DFT results

When Cr substituting for Ge in cristobalite-like germanium diselenide [I-42d, tetragonal] is calculated with r2SCAN+rVV10, the nearest-neighbor Cr-Se distance (charge state -2) is 2.46 angstrom and the off-center distance of the Cr dopant, charge state -2 is 0.07 angstrom.